First-principles data

ωB97M-V/SMD//B3LYP-D4 predicts that OH⁻ attack on GeH(SiH3)F–H (molecular model of SiGe) in water with rupture of the Ge–H bond (extra explicit waters: 3, etchant: 1 M, mechanism: associative, path: alternative to the lowest found) (remark: this method missed its lab check; rough, as a constrained structure stands in for a saddle; ωB97M-V's barriers for Ge and SiGe are far above those from measured etch rates) has a Gibbs energy barrier at 25 °C (largest rise from the reactants or any minimum reached first) of 106.1 kJ/mol.
DD-r2SCAN predicts that an Al atom occupying a Si lattice site neighboring the O interstitial in β-silicon nitride (P6_3/m) (charge-state-specific ground-state geometry) (remark: the supercell may bias an open shell's anisotropy; not checked against measurements) has a slope of the formation energy with tensile biaxial strain in the (001) plane (charge 0) of -155 meV/%, a slope of the formation energy with tensile strain under uniaxial stress along [100] (charge 0, minimum over orientations) of -48 meV/% and a slope of the formation energy with tensile strain under uniaxial stress along [100] (charge 0, maximum over orientations) of -38 meV/%.
HISS gives N-doped amorphous In-Ga-O (one N_O, In:Ga = 1:1) (at an O position whose bonds measured 1.84 and 1.85 Å to Ga and 2.18 Å to In before the defect was introduced) (remark: a learned potential made the glass; not checked against measurements, and a related check on crystals missed; one site in one model) a reaction energy of filling the O vacancy (negative if favourable) (from ½N2, charge 0 when empty and -1 when filled, Fermi level at the conduction band minimum) of -0.98 eV and a reaction energy of filling the O vacancy (negative if favourable) (from ½N2, charge +2 when empty and -1 when filled, Fermi level at the conduction band minimum) of -2.45 eV.
HSE06 ΔSCF on r2SCAN+rVV10 geometries gives a C atom (in C2H5S; bonded to 2 H, C and S) of reacted EtSH (split into C2H5S (on Hf) and H (on O)) on pristine monoclinic HfO2(-111) (adsorbed at a surface density of 0.76 × 10¹⁴ per cm²) (remark: its lab check passed, but had no case like this; other products may be lower) a core-level C 1s binding energy (from the vacuum level of the adsorbate-free surface, calibrated to one measured line) of 290.11 eV.
r2SCAN+rVV10 predicts that one Ar atom in vitreous Si4O5N2 (at the saddle point of the bottleneck found in one amorphous cell, encircled by 6 Si, 1 N and 5 O atoms, centered 1.97 Å from the closest unperturbed network atom, Ar and O making the closest contact at 2.54 Å) (remark: a learned potential made the glass) has a harmonic wavenumber of the guest with the glass held still (highest mode) of 300 cm-1 and a harmonic wavenumber of the guest with the glass held still (2nd highest mode) of 220 cm-1.
LAK on r2SCAN geometries predicts that an O atom (bonded to 3 In and 1 Zn; to 2 In and 1 Zn without the defect; 2.90 Å from the defect) at an O vacancy (charge 0; the missing O was bonded to 2 In and 2 Zn; nearest metals In at 2.0 Å, Zn at 2.0 Å, Zn at 2.1 Å, In at 2.4 Å and Zn at 3.4 Å) in a-In-Zn-O (cation ratio In:Zn = 1:2) (remark: such values missed their lab check; a learned potential made the glass; it may ionize in a larger cell) has a quadrupole coupling C_Q of ¹⁷O of 3.34 MHz.
B2GP-PLYP-D3(BJ)//ωB97X-D3(BJ) predicts that gaseous HfF2(NH3) (name: amminedifluorohafnium) (remark: the spin-orbit correction may lower a closed shell slightly too much) has an electronic energy of the triplet relative to the singlet of 0.61 eV.
LAK on r2SCAN geometries gives an In atom (bonded to 4 O; to 5 O without the defect; 2.79 Å from the defect) at an O vacancy holding two H (charge 0; as two H on metals; the missing O was bonded to 3 In and 1 Ga; nearest metals Ga at 1.9 Å, In at 2.3 Å, In at 2.4 Å, In at 2.8 Å and In at 3.6 Å) in InGaZnO4 in a low-density amorphous state at 5.53 g/cm³ (remark: such values missed their lab check, which had only other elements; a learned potential made the glass; includes a lasting rearrangement of the glass) a quadrupole coupling C_Q of ¹¹⁵In of -215 MHz.
harmonic transition-state theory on r2SCAN+rVV10//rev-vdW-DF2 gives the surface step Al(Me-amd)Cl2* → AlCl2* + Me-amd* on the Al/Rh-terminated RhAl(110) surface (Me-amd: N,N'-dimethylacetamidinate) (remark: the same calculation in rev-vdW-DF2 missed its lab check on barriers) a log10 of the forward rate constant in s⁻¹ (200 °C) of 10.8, a log10 of the forward rate constant in s⁻¹ (300 °C) of 11.2, a log10 of the forward rate constant in s⁻¹ (400 °C) of 11.5 and a log10 of the reaction probability per collision from the gas (300 °C) of 0.0.
HSE06 on r2SCAN geometries predicts that the recoil ejection of Br from the surface of Si(100)-(2×1), with one H on each dimer atom, then modified (H replaced by Br: 5.1 per nm²) (kick along the outward normal to the Br atom, which has 1 Br-Si bond to the surface and is outermost, 1.18 nm² cell at 0 K) (remark: the same calculation in r2SCAN missed its lab check on differences between elements' cohesive energies) has a frozen-atom removal energy (to take neutral Br far away with every atom frozen) of 3.52 eV.
HSE06 predicts that O_i in a supercell of m-HfO2(001) between TaC(001) electrode slabs (2.6 Å from the outermost atomic plane of the electrode at interface 1, 7.5×10¹³ cm⁻²) (remark: one site in one model; the defect moves or rebonds away from this site; includes a wider rearrangement of the stack; only its sign was checked against measurements) has a shift of the electron barrier (positive if the effective work function rises) of 0.34 eV.
LAK on r2SCAN geometries gives an O atom (bonded to 2 Ga and 1 Zn; to 1 In, 2 Ga and 1 Zn without the defect; 3.70 Å from the defect) at an O vacancy holding one H (charge -1; as H on metal; the missing O was bonded to 1 In, 1 Ga and 1 Zn; nearest metals In at 2.0 Å, Zn at 2.1 Å, Ga at 2.6 Å, Ga at 3.2 Å and Zn at 3.5 Å) in amorphous In-Ga-Zn oxide (In:Ga:Zn = 1:2:1) (remark: such values missed their lab check; a learned potential made the glass; metals trap two of the electrons, and in HSE06 such forms are almost never as stable as charge +1; includes a lasting rearrangement of the glass) a quadrupole coupling C_Q of ¹⁷O of 4.28 MHz.
HSE06 predicts that Os on Si's site in α-quartz SiO2 (P3221) (in its lowest form at each charge) (remark: not checked against measurements) has a relaxation volume (charge +1, Fermi level at the valence band top) of 5.6 Å³ and a relaxation volume (charge +1, Fermi level at the conduction band bottom) of 22.4 Å³.
r2SCAN ΔSCF on HSE06 geometries gives an N atom (bonded to 3 Si at 1.70 to 1.71 Å; 2.3 Å into the amorphous Si3N4 from the interface) in a stack of Si3N4 capped with SiO2 (remark: atoms' shifts narrowly missed their lab check; one small model of the interface) a core-level N 1s binding-energy shift (relative to the mean line inside the amorphous Si3N4) of 0.12 eV.
ωB97M-V//ωB97X-D3(BJ) gives the gas-phase dissociative electron attachment e⁻ + SeMeBr → SeBr⁻ + CH3 (remark: not checked against measurements) a thermochemical threshold energy at 0 K of 0.13 eV.
rev-vdW-DF2 predicts that stepped Rh(211) with one top-plane Rh atom replaced by Cu (remark: this method missed its lab check on pure metals) has a substitution energy (Cu taken from solid Cu, Rh returned to solid Rh) of -0.39 eV and a segregation energy (from the like site 4.5 Å deep, negative if this site is favored) of -0.81 eV.
rev-vdW-DF2//r2SCAN+rVV10 gives the reaction H* + H* → H2(g) (recombinative desorption) at neighbouring atoms of two dimers in one row (Si-H and Si-H) on H-covered Si0.75Ge0.25(001)-2×1 (2.41 nm² cell) (remark: r2SCAN+rVV10 missed its lab check on barriers; one random arrangement of the alloy) an activation barrier of 2.09 eV, a reverse barrier (from the adsorbed products) of -0.08 eV and an overall barrier (largest rise from any state to a later one, desorption included) of 2.25 eV.
CCSD(T)//ωB97X-D3(BJ) predicts that the bimolecular gas-phase abstraction step SiCl3 + RuF5 → SiCl3F + RuF4 (remark: the same calculation in ωB97M-V missed its lab check on transition metals' reaction enthalpies) has a reaction enthalpy at 298 K of -416.3 kJ/mol.
RPBE predicts that Pt (Fm-3m) (in shear on (001) along [100], other stresses relaxed) (remark: sensitive to the electronic smearing) has a true shear stress (at 10.5% shear strain) of 0.14 GPa.
PBE0-D3(BJ)//ωB97X-D3(BJ) predicts that the gas-phase dissociation WSCl3 → WSCl2 + Cl (remark: not checked against measurements; a ground state's spin is unsure) has a bond dissociation energy at 0 K of 3.83 eV.
rev-vdW-DF2 predicts that CH2C on the Si-terminated (111) surface of C54-phase TiSi2 has a net Bader charge on the adsorbate of -1.65 e, a work function change on adsorption (one adsorbate per 1.36 nm²) of -0.15 eV and a highest harmonic wavenumber of the adsorbate of 3079 cm-1.
ωB97M-V//ωB97X-D3(BJ) gives the gas-phase electron-impact dissociative ionization SbH + e⁻ → H⁺ + Sb + 2e⁻ (remark: not checked against measurements) a thermochemical threshold energy at 0 K of 15.97 eV.
DD-r2SCAN gives a Co atom occupying a Hf lattice site in HZO (Pc) (ordered alloy, ground-state structure in each charge state) (remark: the supercell may bias an open shell's anisotropy; not checked against measurements) a lowest principal value of the elastic dipole (positive if it expands the crystal) (charge -1, Fermi level at the valence band top) of -4.7 eV, a middle principal value of the elastic dipole (positive if it expands the crystal) (charge -1, Fermi level at the valence band top) of -2.7 eV and a highest principal value of the elastic dipole (positive if it expands the crystal) (charge -1, Fermi level at the valence band top) of 3.2 eV.
optB88-vdW//rev-vdW-DF2 predicts that the Mo2N(001) slab (β phase, Mo/N termination) with Mo(NH)I4 adsorbed (remark: the same calculation in rev-vdW-DF2 missed its lab check; a pose with a barely broken bond is lower; close to its periodic image, so may depend on the cell's size; some starts fell apart, so it may be short-lived) has a formation energy (against Mo(s), HI(g), NH3(g) and H2(g)) of -7.79 eV.